Calculated properties

monoclinic MnMg2Cl6 in C2/m, #12, atomically thin sheet, 1 ML | PBEsol+SOC | magnetic moment 0.56 μB/atom
monoclinic Hg3Au2Y2 in C2/m, #12 | PET-MAD-S 1.6 (machine-learned potential) | formation energy -0.57 eV/atom
ScIn4AlN6 in C2, neutral N vacancy (next to 1 Al and 3 In), 36-atom cell, from the pure elements | DFT (PBEsol) | formation energy 2.06 eV
monoclinic PtZrSSe3 in Pm, #6, atomically thin sheet, 3 layers thick | HSE06+D3 | mean distance to the nearest neighbour 2.486 Å | height between the outermost atoms 15.41 Å | mean spacing of the layers 6.090 Å
Y2Ag2MgGa2 in C2/m | r2SCAN meta-GGA | mean distance from Ga to its 5 nearest neighbours 2.692 Å | mean distance from Mg to its 5 nearest neighbours 2.853 Å
tetragonal Zn5CuNi2 in I4/mmm, #139, lithium at the copper position, 1/4 substitution | DFT (PBEsol) | substitution energy -0.12 eV
PtV2Te6, As substituting for Te (next to 1 Pt and 2 V) in a sheet, 1 in 18 | r2SCAN meta-GGA | work function 5.07 eV
rhombohedral AlIn4N2As3 in R3m, #160, (11-20) surface, film thickness 5.9 Å | r2SCAN+rVV10 | ionization potential 5.14 eV
Ta3VW4 in P4/mmm, (110) surface, 11.2 Å film | HSEsol | work function 5.01 eV
trigonal Sn3As2S6 in P-3, #147, (10-11) surface, film thickness 13.2 Å | HISS | ionization potential 5.26 eV
BaLa2PdO5 in P4/mbm, P substituting for O (6-fold site), 1 in 20 | HSE06 hybrid DFT | lattice constant a 6.933 Å | lattice constant c 6.013 Å | mean distance from the doped site to its nearest neighbour 2.172 Å | change in volume per atom 3.397 %
hexagonal AlRuZr4C2 in P-6m2, #187 | MS1 (remark: doubtful: it includes the strain energy of another functional's geometry) | formation energy -0.60 eV/atom
SrScCuTe3 in P21/m, (010) surface, 8.4 Å film | MS1 | computed smallest direct gap 1.504 eV
MgZrF6 in Fm-3m | M05-2X | computed widest gap near the Fermi level 13.29 eV | computed gap between filled and empty levels 13.29 eV
cubic CoUSrBaO6 in F-43m, #216 | DFT (PBEsol) (remark: doubtful) | magnetic moment 0.30 μB/atom
tetragonal Ga3NiCo2 in P4/mmm, #123, (110) surface, film thickness 3.9 Å | HISS (remark: doubtful: it includes the strain energy of another functional's geometry) | surface energy 0.38 J/m2
monoclinic NiRhY3 in P2_1/m, #11, (010) surface, film thickness 11.8 Å | HSE06 hybrid DFT (remark: doubtful: it includes the strain energy of another functional's geometry) | surface energy 1.15 J/m2
tetragonal PtRh2Ir in P4/mmm, #123, (110) surface, film thickness 3.8 Å | DFT (PBEsol) | surface energy 2.82 J/m2
tetragonal Ga2Pt9Ta in P4/mmm, #123, neutral vacancy on the gallium sublattice, 24-atom host supercell, chemical potentials taken from the elemental phases | HSE06 hybrid DFT (remark: doubtful: it includes the strain energy of another functional's geometry) | formation energy 3.15 eV
monoclinic Al4In2AsPSb4 in Cm, #8 | AM05 (remark: doubtful: it includes the strain energy of another functional's geometry) | formation energy -0.12 eV/atom
rhombohedral In4Ag2PdLa in R-3m, #166, (10-10) surface, film thickness 6.7 Å | vdW-DF3-opt1 | density of states within about 0.2 eV of the Fermi level 0.611 states/eV per atom
Pb4SSe3 in C2/m, (010) surface, 8.6 Å film | HISS | electron affinity 3.29 eV
tetragonal TaCs2BrI5 in I4mm, #107, tellurium at the bromine position, 1/4 substitution | DFT (PBEsol) | substitution energy 1.17 eV
Rh2ZnPdBi8 in I4/mmm | r2SCAN meta-GGA | computed band gap 0.00 eV